rhombohedral BiFeIn2O6 (space group R3), for T = 600 K by r²SCAN+U => cutoff frequency for 50% of the phonon heat transport 44 cm⁻¹, cutoff frequency for 90% of the phonon heat transport 158 cm⁻¹
monoclinic MnAlF5 (space group C2/c), for T = 300 K by r²SCAN+U => cutoff frequency for 50% of the phonon heat transport 115 cm⁻¹, cutoff frequency for 90% of the phonon heat transport 459 cm⁻¹
rhombohedral ytterbium orthoborate (space group R-3c), for T = 300 K by DFT-r2SCAN => cutoff frequency for 50% of the phonon heat transport 60 cm⁻¹, cutoff frequency for 90% of the phonon heat transport 155 cm⁻¹
monoclinic iron(III) titanate (space group C2/c), for T = 600 K by r²SCAN+U => cutoff frequency for 50% of the phonon heat transport 82 cm⁻¹, cutoff frequency for 90% of the phonon heat transport 282 cm⁻¹
monoclinic Ba2Bi2S5 (space group C2/m), for T = 300 K by r²SCAN+rVV10 => cutoff frequency for 50% of the phonon heat transport 34 cm⁻¹, cutoff frequency for 90% of the phonon heat transport 156 cm⁻¹
trigonal Ca3Se2S (space group P-3m1), for T = 600 K by r²SCAN+rVV10 => cutoff frequency for 50% of the phonon heat transport 79 cm⁻¹, cutoff frequency for 90% of the phonon heat transport 152 cm⁻¹
cubic Ba2CaSeO6 (space group Fm-3m), for T = 600 K by DFT-r2SCAN => cutoff frequency for 50% of the phonon heat transport 72 cm⁻¹, cutoff frequency for 90% of the phonon heat transport 192 cm⁻¹
AgPdO(PO4) (space group P-1), at 300 K by DFT-r2SCAN => cutoff frequency for 50% of the phonon heat transport 63 cm⁻¹, cutoff frequency for 90% of the phonon heat transport 330 cm⁻¹